Calculated properties

With r2SCAN, we obtain for PbGeO3 (R-3) a mass per unit volume of 6.76 g/cm³, an E_compound − E_competing phases of -19 meV atom⁻¹ and a crystal binding energy relative to isolated atoms of 4.69 eV per atom. In the lab, PbGeO3 (phase not stated) shows a density of 6.54 g/cm³ (single crystal).